At the r2SCAN meta-GGA level, Pd3(AsO4)2 in No. 2 shows a shear modulus G of 26.3 GPa, an elastic modulus (E) of 66.6 GPa, a Poisson's ratio (μ) of 0.27, a crystallographic density D_x of 5.36 g/cm3, a hydrostatic bulk modulus of 27.8 GPa and a universal anisotropy index A^U of 9.4.

According to r2SCAN+rVV10, ZnTe in F-43m has a shear modulus G of 25.2 GPa, an elastic modulus (E) of 65.1 GPa, a Poisson's ratio (μ) of 0.29, a crystallographic density D_x of 5.70 g/cm3, a hydrostatic bulk modulus of 52.2 GPa and a universal anisotropy index A^U of 0.71. Experiment gives ZnTe (F-43m) a shear modulus of 23.5 GPa, a Young's modulus of 61.1 GPa, a Poisson's ratio of 0.3, a density of 5.7 g/cm³ (zincblende) and a bulk modulus of 51 GPa (cubic ZnS type, mean cation polyhedral modulus, equals crystal's by symmetry).

According to r2SCAN meta-GGA, NaSeH in No. 160 has a shear modulus G of 7.9 GPa, an elastic modulus (E) of 21.0 GPa, a Poisson's ratio (μ) of 0.32, a crystallographic density D_x of 2.95 g/cm3, a hydrostatic bulk modulus of 20.0 GPa and a universal anisotropy index A^U of 2.5.

According to r2SCAN+rVV10, Sr3SbP in P21/c has a shear modulus G of 19.6 GPa, an elastic modulus (E) of 49.5 GPa, a Poisson's ratio (μ) of 0.26, a crystallographic density D_x of 4.06 g/cm3, a hydrostatic bulk modulus of 34.0 GPa and a universal anisotropy index A^U of 0.48.

At the r2SCAN meta-GGA level, ScRu3Ga2 in P-3m1 shows a shear modulus G of 86.7 GPa, an elastic modulus (E) of 227 GPa, a Poisson's ratio (μ) of 0.31, a crystallographic density D_x of 9.41 g/cm3, a hydrostatic bulk modulus of 198 GPa and a universal anisotropy index A^U of 0.12.

According to r2SCAN meta-GGA, La4Co3 in No. 166 has a shear modulus G of 20.1 GPa, an elastic modulus (E) of 52.2 GPa, a Poisson's ratio (μ) of 0.30, a crystallographic density D_x of 6.93 g/cm3, a hydrostatic bulk modulus of 43.9 GPa and a universal anisotropy index A^U of 2.7.

At the r2SCAN meta-GGA level, CaYPt2 in No. 123 shows a shear modulus G of 38.5 GPa, an elastic modulus (E) of 101 GPa, a Poisson's ratio (μ) of 0.31, a crystallographic density D_x of 10.2 g/cm3, a hydrostatic bulk modulus of 88.1 GPa and a universal anisotropy index A^U of 0.02.

According to r2SCAN meta-GGA, Ti7VN8 in No. 225 has a shear modulus G of 201 GPa, an elastic modulus (E) of 490 GPa, a Poisson's ratio (μ) of 0.22, a crystallographic density D_x of 5.48 g/cm3, a hydrostatic bulk modulus of 290 GPa and a universal anisotropy index A^U of 0.10.

At the r2SCAN+U level, CaMo2O4 in Pnma shows a shear modulus G of 72.4 GPa, an elastic modulus (E) of 190 GPa, a Poisson's ratio (μ) of 0.31, a crystallographic density D_x of 5.89 g/cm3, a hydrostatic bulk modulus of 166 GPa and a universal anisotropy index A^U of 0.14.

At the r2SCAN meta-GGA level, ScCo3Zn9 in No. 12 shows a shear modulus G of 48.6 GPa, an elastic modulus (E) of 127 GPa, a Poisson's ratio (μ) of 0.31, a crystallographic density D_x of 7.50 g/cm3, a hydrostatic bulk modulus of 112 GPa and a universal anisotropy index A^U of 1.7.

According to r2SCAN meta-GGA, MnPt6Zn5 in No. 65 has a shear modulus G of 70.9 GPa, an elastic modulus (E) of 190 GPa, a Poisson's ratio (μ) of 0.34, a crystallographic density D_x of 15.1 g/cm3, a hydrostatic bulk modulus of 193 GPa and a universal anisotropy index A^U of 0.77.

According to r2SCAN meta-GGA, LaYMg2Au4 in No. 166 has a shear modulus G of 24.2 GPa, an elastic modulus (E) of 65.9 GPa, a Poisson's ratio (μ) of 0.36, a crystallographic density D_x of 10 g/cm3, a hydrostatic bulk modulus of 76.8 GPa and a universal anisotropy index A^U of 0.41.

According to r2SCAN+U+rVV10, C4H14Br2N2NiO6 in No. 14 has a shear modulus G of 12.8 GPa, an elastic modulus (E) of 33.2 GPa, a Poisson's ratio (μ) of 0.30, a crystallographic density D_x of 2.41 g/cm3, a hydrostatic bulk modulus of 25.9 GPa and a universal anisotropy index A^U of 1.1.

At the r2SCAN meta-GGA level, Y2Ni4AgGe3 in P-4m2 shows a shear modulus G of 35.4 GPa, an elastic modulus (E) of 97.3 GPa, a Poisson's ratio (μ) of 0.38, a crystallographic density D_x of 7.57 g/cm3, a hydrostatic bulk modulus of 130 GPa and a universal anisotropy index A^U of 0.77.

At the r2SCAN meta-GGA level, La2Rh4ZnSn3 in No. 115 shows a shear modulus G of 20.8 GPa, an elastic modulus (E) of 59.0 GPa, a Poisson's ratio (μ) of 0.42, a crystallographic density D_x of 8.73 g/cm3, a hydrostatic bulk modulus of 118 GPa and a universal anisotropy index A^U of 0.29.

According to r2SCAN meta-GGA, Hf3Si2 in No. 127 has a shear modulus G of 105 GPa, an elastic modulus (E) of 256 GPa, a Poisson's ratio (μ) of 0.22, a crystallographic density D_x of 11 g/cm3, a hydrostatic bulk modulus of 149 GPa and a universal anisotropy index A^U of 0.32. Measurements on it find a density of 10.92 g/cm³ (U3Si2 type).